DFT results

Compound, Symmetry, Method, Result
B1 Cr2 O6 V1, "Pna21, #33", HSE06, calculated band gap 3.14 eV
Cd1 O12 Pd2 Sm4 Zn1, "P-1, #2", r2SCAN, formation energy -2.36 eV per atom